Formula & Case & Theory & Remark & Combined adsorption energy E_ads of both molecules in the pre-reaction complex (negative if favourable) [eV] \\
\hline
SiO2 (amorphous, free surface OH: 1.4 nm⁻²) & etch step (*O)3Si(OH) + HF(g) + H2O(g) → (*O)2SiF(OH) + *OH + H2O(g) (HF breaking the Si-O back bond, with H2O as the proton's relay), at the Si atom initially coordinated to four O atoms at 1.62, 1.63, 1.65 and 1.66 Å, breaking the 1.66 Å bond, 1.45 nm² supercell & r²SCAN+rVV10 & not checked against measurements; one patch of a glass that a learned potential made; one site of one small amorphous model; the surface is metastable, as it has a lower form & -1.34 \\